Calculated properties

1. B4P2AsSb (Pmm2), ε = +2% along [001], all other strain components zero: GFN1-xTB (tight binding) strain energy per atom 4.296 meV/atom, uniaxial stress (tension positive) 5.128 GPa
2. L12 LaPb3 (Pm-3m), +2% biaxial strain parallel to (001), zero out-of-plane strain: PET-OMAD-S (machine-learned potential) strain energy per atom 6.271 meV/atom, average of the two in-plane principal stresses (tension taken as positive) 1.624 GPa
3. layered Li2MnO3 (C2/m), +0.8% uniaxial strain along [010]: CHGNet 0.3.0 (machine-learned potential) strain energy per atom 0.263 meV/atom, uniaxial stress (tension positive) 1.177 GPa
4. InI3 (P21/c), +3% biaxial strain parallel to (001), zero out-of-plane strain: DFT (LDA) strain energy per atom 6.263 meV/atom, average of the two in-plane principal stresses (tension taken as positive) 0.770 GPa
5. ordered Sn0.5Ge0.25Si0.25 (P-4m2), uniaxial [110] strain of +0.5%: PET-OMAD-S (machine-learned potential) strain energy per atom 0.111 meV/atom, uniaxial stress (tension positive) 0.260 GPa
6. InGaSSe (P-6m2), uniaxial [1-100] strain of -3%: PBE+D3(BJ) strain energy per atom 5.293 meV/atom, uniaxial stress (tension positive) -2.204 GPa
7. MgCuP (Pnma), strained +4.5% in shear between [100] and [001]: DFT (LDA) strain energy per atom 5.633 meV/atom, σ_shear 2.823 GPa
8. Ba2SrTi3O9 (P4mm), +3% biaxial strain parallel to (100), zero out-of-plane strain: DFT-PBEsol (remark: doubtful) strain energy per atom 19.23 meV/atom
9. cubic LaAlO3 (Pm-3m), -4.5% uniaxial strain along [111]: DFT-PBEsol strain energy per atom 28.34 meV/atom, uniaxial stress (tension positive) -18.91 GPa
10. SnGePCl, nanosheet, biaxial strain ε∥ = +2.25%: DFT-PBEsol strain energy per atom 4.147 meV/atom, mean in-plane 2D stress (positive = tensile) 1.454 N/m
11. GaAl5N6 (P31m), +2% biaxial strain in the (11-20) plane, other dimensions held: DFT-PBE strain energy per atom 11.77 meV/atom, average of the two in-plane principal stresses (tension taken as positive) 8.482 GPa
12. beta-SrSi2 (I41/amd), under biaxial strain of +1.5% in the (001) plane: PET-OMAD-S (machine-learned potential) strain energy per atom 3.164 meV/atom, average of the two in-plane principal stresses (tension taken as positive) 1.491 GPa
13. SnSi4Ge5 (Cm), +4.5% uniaxial strain along [001]: DFT-PBE strain energy per atom 19.33 meV/atom, uniaxial stress (tension positive) 5.825 GPa
14. Pb3Cd2Se5 (C2/m), -2% biaxial strain in the (001) plane: DFT (r2SCAN) strain energy per atom 7.808 meV/atom, average of the two in-plane principal stresses (tension taken as positive) -2.276 GPa
15. PbHfO3 (R3m), +2% biaxial strain parallel to (0001), zero out-of-plane strain: DFT-PBE strain energy per atom 11.15 meV/atom, average of the two in-plane principal stresses (tension taken as positive) 6.202 GPa
16. Ga5AlN6 (P31m), +1.5% biaxial strain parallel to (0001), zero out-of-plane strain: DFT-PBE strain energy per atom 7.045 meV/atom, average of the two in-plane principal stresses (tension taken as positive) 6.242 GPa